Calculated properties

thiogallate-type cadmium aluminum selenide by HSE06 hybrid DFT (remark: without LO-TO splitting) => highest optical phonon frequency at Γ 374 cm⁻¹
SrAl2O4 in P6322 by MS2 => conduction-band effective mass 0.44 m0